DFT results

SnMg4SiO8 (No. 216) was studied in optB88-vdW, where its softest optical mode frequency at q = 0 (negative if unstable) equals 160.9 cm-1.
Within SevenNet-l3i5 (machine-learned potential), AlAuAg (No. 160) is found to have an arithmetic mean of the Voigt and Reuss shear moduli of 17.96 GPa, a polycrystalline Young's modulus (Hill) of 50.90 GPa, an elastic tensor component C11 of 107.8 GPa, an elastic tensor component C12 of 84.78 GPa, an elastic tensor component C13 of 100.3 GPa and an elastic tensor component C33 of 198.6 GPa.